VBi$_3$O$_7$ (No. 2); r2SCAN+rVV10; volume per atom: 15.0 Å³ per atom
CdBeSi$_2$P$_4$ (No. 82); r2SCAN+rVV10; formation energy from the elements: -0.32 eV per atom
RbY(TeO3)2 (Pnma), (101) surface; r2SCAN; ionisation energy: 5.31 eV
In$_2$IrSr (No. 63), (001) slab; r2SCAN; specific surface energy: 0.93 J m⁻²
ordered BeSiAs$_{0.5}$P$_{1.5}$ (No. 5); time-dependent r2SCAN; energy of the dominant peak in the electron energy-loss spectrum from time-dependent DFT: 18.6 eV
Sc$_5$Ge$_4$ (No. 62); r2SCAN; volume per atom: 19.8 Å³ per atom
MnGaAl (Amm2); r2SCAN; ratio of the second-largest to the largest principal plasma energy: 0.87; planar-surface α$_s$: 51 %; daylight transmittance at a film thickness of 200 nm: 0.00 %; negative of the ratio of the real to the imaginary part of the permittivity at 555 nm: 0.00; reflectivity R(λ = 555 nm): 42 %; polarization-dependent reflectance difference (555 nm): 4 points
CaZrSi2O7 (C2); r2SCAN; computed energy band gap: 5.37 eV